DFT results

Crystal	Space group	System	Method	Remark	Result
LaY7O12	I2_12_12_1, orthorhombic	(0 1 1) surface, top layer Y, then O, from the bulk band edges	HSE06 hybrid DFT	-	valence band maximum below the vacuum level 5.6 eV
2H-tungsten diselenide	-	F on the Se site	HSE06 hybrid DFT	-	ε(1+/0) − E_v 0.74 eV; E_c − ε(1+/0) 0.78 eV; ε(0/1-) − E_v 1.44 eV; E_c − ε(0/1-) 0.08 eV
InGaZnO4 (IGZO)	P2/m, monoclinic	H at an interstitial site complexed with an In-site vacancy, compositionally ordered alloy	r2SCAN meta-GGA	the host may rearrange around v_In–H_i(+1); the host may rearrange around v_In(0)	E_b ((V_In-H_i)¹⁺ from V_In⁰ + H_i¹⁺, > 0 is attractive) 1.61 eV
hexagonal germania	-	O-site vacancy complexed with F on the O site	HSE06 hybrid DFT	F_O–v_O(+3) may not be converged	total magnetization for charge state q = +3 0 μ_B